First-principles data

Calculations on Sc2Mn3Ge in Ama2, #40 with r²SCAN yield an unscreened plasma frequency of 0.87 eV, a root-mean-square Fermi velocity of 0.98 ×10⁵ m/s, an electrical resistivity times electron MFP of 71.8 ×10⁻¹⁶ Ω m², a minimum plasma frequency of 0.46 eV, a maximum plasma frequency of 1.23 eV and a ρ × λ (best axis) of 39.3 ×10⁻¹⁶ Ω m².
Calculations on ScNb2Pd9 in I4/mmm, #139 with r²SCAN yield an unscreened plasma frequency of 3.66 eV, a root-mean-square Fermi velocity of 4.96 ×10⁵ m/s, an electrical resistivity times electron MFP of 19.5 ×10⁻¹⁶ Ω m², a minimum plasma frequency of 2.90 eV, a maximum plasma frequency of 3.98 eV and a ρ × λ (best axis) of 16.2 ×10⁻¹⁶ Ω m².